W at the Σ11 (113)[1-10] symmetric tilt grain boundary in fcc Cu (1.18 solute atoms per nm²) was studied in GGA-PBEsol (remark: the same calculation in r2SCAN missed its lab check), where its min. E_seg, E(most stable segregation site) − E(most stable site in bulk Cu) equals -0.21 eV.